Calculated properties

Formula & Symmetry & System & Theory & Formation energy [eV per atom] \\
\hline
Hf1 Re2 V2 Zr1 & Imm2, No. 44 & 1/1 superlattice & DFT-PBEsol & -0.39 \\
Al1 As1 B1 Sb1 & Pm, No. 6 & 1/1 superlattice & PET-OMat-S (machine-learned potential) & 0.18 \\
ordered Ta$_{0.5}$Nb$_{0.5}$N & P$\bar{6}$m2, No. 187 & - & PET-MAD-S 1.6 (machine-learned potential) & -1.37 \\
Ge2 Hf1 Si2 Ti2 Zr1 & Pm, No. 6 & 2/2 superlattice & PET-MAD-S 1.6 (machine-learned potential) & -0.77 \\